DFT results

With r2SCAN, we obtain for Re impurity at the bcc-Mo Σ19(116)[1-10] STGB (one solute atom per 0.61 nm²) (remark: not checked against measurements) a free-surface segregation energy, ΔE_seg^FS, relative to substitutional solute in bulk Mo, for the lowest-energy site on either fracture surface (negative = segregation favored) of -0.16 eV.